First-principles data

1. a-InGaZnO₄, In atom (with a share of the trapped electrons; neighbours O at 2.14, 2.18, 2.30 and 2.32 Å; nearest metal Ga at 2.61 Å; 1.52 Å from the defect) at an O vacancy with one H 2.6 Å away (charge -1; as H on metal; the missing O was bonded to 1 In, 1 Ga and 1 Zn; the metals nearest to the vacant site are In at 1.5 Å, Ga at 1.6 Å, Ga at 2.6 Å, Ga at 3.5 Å and Ga at 3.6 Å): r²SCAN (remark: such values missed their lab check, which had only other elements; a learned potential made the glass; the structure isn't a minimum in HSE06; metals trap two of the electrons, and in HSE06 such forms are almost never as stable as charge +1) ¹¹⁵In nuclear quadrupole coupling constant (C_Q) -272 MHz, quadrupolar asymmetry 0.55
2. amorphous In-Ga-Zn oxide (In:Ga:Zn = 10:1:1), In atom (bonded to 5 O at 2.10 to 2.21 Å) (the lower in coupling of 2 such), defect-free, quenched sample 7: r²SCAN (remark: such values missed their lab check, which had only other elements; a learned potential made the glass; the sign means little, as η is near 1) ¹¹⁵In nuclear quadrupole coupling constant (C_Q) -151 MHz, quadrupolar asymmetry 0.94
3. amorphous In-Ga-Zn-O (In:Ga:Zn = 5:1:3), In atom (bonded to 6 O; 2.49 Å from the defect) at interstitial H (charge +1; as a hydroxyl; nearest metals In at 2.5 Å, In at 2.6 Å, Zn at 2.6 Å, In at 2.7 Å and Zn at 2.7 Å): r²SCAN (remark: such values missed their lab check, which had only other elements; a learned potential made the glass) ¹¹⁵In nuclear quadrupole coupling constant (C_Q) 205 MHz, quadrupolar asymmetry 0.40
4. amorphous In-Ga-Zn-O (In:Ga:Zn = 2:3:1), In atom (bonded to 5 O; to 6 O without the defect; 2.92 Å from the defect) at an O vacancy (charge +2; the missing O was bonded to 1 In and 2 Ga; nearest metals Ga at 1.9 Å, In at 2.0 Å, Ga at 2.2 Å, In at 2.9 Å and Ga at 3.6 Å): LAK on r2SCAN geometries (remark: such values missed their lab check, which had only other elements; a learned potential made the glass; includes a lasting rearrangement of the glass) ¹¹⁵In nuclear quadrupole coupling constant (C_Q) -89 MHz
5. amorphous In-Ga-O with In:Ga = 1:2, In atom (bonded to 5 O; 2.97 Å from the defect) at an O vacancy holding two H (charge +2; as one H on metal and a hydroxyl; the missing O was bonded to 2 In and 1 Ga; nearest metals Ga at 1.9 Å, In at 2.3 Å, In at 2.4 Å, In at 3.4 Å and Ga at 3.5 Å): r²SCAN (remark: such values missed their lab check, which had only other elements; a learned potential made the glass; includes a lasting rearrangement of the glass) ¹¹⁵In nuclear quadrupole coupling constant (C_Q) 290 MHz, quadrupolar asymmetry 0.41
6. amorphous In-Zn-O with In:Zn = 2:1, In atom (neighbours O at 2.10, 2.13, 2.16, 2.16, 2.22 and 2.54 Å; nearest metal In at 3.13 Å; 2.95 Å from the defect) at interstitial H (charge +1; as a hydroxyl; nearest metals In at 2.6 Å, Zn at 2.6 Å, In at 2.7 Å, In at 2.7 Å and In at 3.0 Å): LAK on r2SCAN geometries (remark: such values missed their lab check, which had only other elements; a learned potential made the glass; includes a lasting rearrangement of the glass) ¹¹⁵In nuclear quadrupole coupling constant (C_Q) 251 MHz, quadrupolar asymmetry 0.08
7. amorphous In-Ga oxide (In:Ga = 2:1), In atom (bonded to 6 O at 2.06 to 2.30 Å), defect-free, quenched sample 3: r²SCAN (remark: such values missed their lab check, which had only other elements; a learned potential made the glass) ¹¹⁵In nuclear quadrupole coupling constant (C_Q) -94 MHz, quadrupolar asymmetry 0.51
8. amorphous In-Zn oxide (In:Zn = 5:1), In atom (bonded to 6 O; 3.92 Å from the defect) at an O vacancy holding one H (charge +1; as H on metal; the missing O was bonded to 2 In and 2 Zn; nearest metals Zn at 1.9 Å, In at 2.2 Å, In at 2.3 Å, Zn at 2.7 Å and In at 3.8 Å): HSE06 on r2SCAN geometries (remark: such values missed their lab check, which had only other elements; a learned potential made the glass) ¹¹⁵In nuclear quadrupole coupling constant (C_Q) 167 MHz
9. amorphous In-Ga-Zn-O (In:Ga:Zn = 3:1:1), In atom (bonded to 4 O and 1 H; to 5 O without the defect; 1.88 Å from the defect) at interstitial H (charge -1; as H on metal; nearest metals Ga at 1.8 Å, In at 1.9 Å, Zn at 3.0 Å, In at 3.4 Å and In at 3.4 Å): r²SCAN (remark: such values missed their lab check, which had only other elements; a learned potential made the glass; usually not the lowest form at this charge; the sign means little, as η is near 1) ¹¹⁵In nuclear quadrupole coupling constant (C_Q) -211 MHz, quadrupolar asymmetry 0.94
10. amorphous In-Ga-Zn oxide (In:Ga:Zn = 2:1:3), In atom (bonded to 6 O at 2.12 to 2.33 Å), defect-free, quenched sample 7: HSE06 on r2SCAN geometries (remark: such values missed their lab check, which had only other elements; a learned potential made the glass) ¹¹⁵In nuclear quadrupole coupling constant (C_Q) -204 MHz
11. amorphous In-Zn-O with In:Zn = 1:3, In atom (bonded to 5 O; 3.80 Å from the defect) at an O vacancy with one H 3.5 Å away (charge -1; as H on metal; the missing O was bonded to 1 In and 3 Zn; the metals nearest to the vacant site are Zn at 1.5 Å, Zn at 2.0 Å, Zn at 2.1 Å, In at 2.1 Å and In at 3.5 Å): HSE06 on r2SCAN geometries (remark: such values missed their lab check, which had only other elements; a learned potential made the glass; it may ionize in a larger cell; metals trap two of the electrons, and in HSE06 such forms are almost never as stable as charge +1) ¹¹⁵In nuclear quadrupole coupling constant (C_Q) 241 MHz
12. amorphous In-Ga-Zn-O (In:Ga:Zn = 3:2:1), In atom (bonded to 6 O; 3.95 Å from the defect) at an O vacancy holding one H (charge +1; as H on metal; the missing O was bonded to 1 In, 1 Ga and 1 Zn; nearest metals Ga at 1.8 Å, In at 2.1 Å, Zn at 2.3 Å, Ga at 3.1 Å and In at 3.7 Å): HSE06 on r2SCAN geometries (remark: such values missed their lab check, which had only other elements; a learned potential made the glass) ¹¹⁵In nuclear quadrupole coupling constant (C_Q) -218 MHz
13. amorphous In-Zn oxide (In:Zn = 1:1), In atom (neighbours O at 2.06, 2.11, 2.14, 2.26 and 2.38 Å; nearest metal In at 3.37 Å; 3.55 Å from the defect) at an O vacancy (charge +2; the missing O was bonded to 4 In; nearest metals In at 2.3 Å, In at 2.5 Å, In at 2.7 Å, In at 2.8 Å and Zn at 3.1 Å): LAK on r2SCAN geometries (remark: such values missed their lab check, which had only other elements; a learned potential made the glass; includes a lasting rearrangement of the glass) ¹¹⁵In nuclear quadrupole coupling constant (C_Q) 329 MHz, quadrupolar asymmetry 0.75
14. amorphous In-Ga-Zn-O (In:Ga:Zn = 4:1:1), In atom (neighbours O at 2.12, 2.13, 2.14, 2.18 and 2.22 Å; nearest metal Ga at 3.15 Å; 2.54 Å from the defect) at interstitial H (charge +1; as a hydroxyl; nearest metals In at 2.5 Å, Zn at 2.5 Å, In at 2.6 Å, In at 2.8 Å and In at 3.0 Å): LAK on r2SCAN geometries (remark: such values missed their lab check, which had only other elements; a learned potential made the glass) ¹¹⁵In nuclear quadrupole coupling constant (C_Q) 239 MHz, quadrupolar asymmetry 0.35
15. amorphous In2O3, In atom (bonded to 6 O; to 5 O without the defect; 3.13 Å from the defect) at two interstitial H from a split H2 (charge 0; as one H on metal and a hydroxyl; the metals nearest to either H are In at 1.9 Å, In at 2.1 Å, In at 2.6 Å, In at 2.6 Å and In at 3.1 Å): LAK on r2SCAN geometries (remark: such values missed their lab check, which had only other elements; a learned potential made the glass; includes a lasting rearrangement of the glass) ¹¹⁵In nuclear quadrupole coupling constant (C_Q) 252 MHz
16. amorphous In-Ga-Zn-O (In:Ga:Zn = 5:1:6), In atom (bonded to 6 O; 3.77 Å from the defect) at an O vacancy (charge 0; the missing O was bonded to 1 In and 3 Zn; nearest metals In at 1.8 Å, Zn at 1.9 Å, Zn at 2.1 Å, Zn at 2.7 Å and Zn at 3.7 Å): r²SCAN (remark: such values missed their lab check, which had only other elements; a learned potential made the glass) ¹¹⁵In nuclear quadrupole coupling constant (C_Q) -201 MHz, quadrupolar asymmetry 0.66
17. amorphous In-Ga-Zn-O (In:Ga:Zn = 1:4:1), In atom (bonded to 5 O and 1 H; to 6 O without the defect; 1.87 Å from the defect) at an O vacancy holding one H (charge +1; as H on metal; the missing O was bonded to 1 In, 1 Ga and 1 Zn; nearest metals Ga at 1.9 Å, In at 2.1 Å, Zn at 2.2 Å, Ga at 3.5 Å and Zn at 3.6 Å): HSE06 on r2SCAN geometries (remark: such values missed their lab check, which had only other elements; a learned potential made the glass) ¹¹⁵In nuclear quadrupole coupling constant (C_Q) 176 MHz
18. amorphous In-Ga-O with In:Ga = 1:1, In atom (bonded to 6 O at 2.05 to 2.44 Å), no defects, quench #6: HSE06 on r2SCAN geometries (remark: such values missed their lab check, which had only other elements; a learned potential made the glass) ¹¹⁵In nuclear quadrupole coupling constant (C_Q) 352 MHz
19. amorphous In-Ga-Zn-O (In:Ga:Zn = 3:1:2), In atom (bonded to 5 O; to 6 O without the defect; 2.65 Å from the defect) at an O vacancy (charge 0; the missing O was bonded to 4 In; nearest metals In at 2.0 Å, In at 2.1 Å, In at 2.2 Å, In at 2.6 Å and Ga at 3.5 Å): LAK on r2SCAN geometries (remark: such values missed their lab check, which had only other elements; a learned potential made the glass; includes a lasting rearrangement of the glass) ¹¹⁵In nuclear quadrupole coupling constant (C_Q) 232 MHz
20. amorphous In-Ga-Zn-O (In:Ga:Zn = 2:1:2), In atom (bonded to 6 O at 2.05 to 2.43 Å), no defects, quench #6: HSE06 on r2SCAN geometries (remark: such values missed their lab check, which had only other elements; a learned potential made the glass) ¹¹⁵In nuclear quadrupole coupling constant (C_Q) -325 MHz
21. amorphous In-Ga-O with In:Ga = 1:5, In atom (bonded to 6 O; 3.66 Å from the defect) at an O vacancy (charge 0; the missing O was bonded to 1 In and 2 Ga; nearest metals Ga at 1.3 Å, Ga at 1.4 Å, In at 2.6 Å, Ga at 3.3 Å and In at 3.7 Å): LAK on r2SCAN geometries (remark: such values missed their lab check, which had only other elements; a learned potential made the glass; the sign means little, as η is near 1) ¹¹⁵In nuclear quadrupole coupling constant (C_Q) 208 MHz
22. amorphous In-Ga-O with In:Ga = 3:1, In atom (bonded to 5 O and 1 H; to 6 O without the defect; 2.36 Å from the defect) at an O vacancy holding one H (charge +1; as H on metal; the missing O was bonded to 3 In and 1 Ga; nearest metals In at 2.0 Å, In at 2.4 Å, Ga at 2.5 Å, In at 2.6 Å and In at 2.8 Å): HSE06 on r2SCAN geometries (remark: such values missed their lab check, which had only other elements; a learned potential made the glass; includes a lasting rearrangement of the glass) ¹¹⁵In nuclear quadrupole coupling constant (C_Q) 260 MHz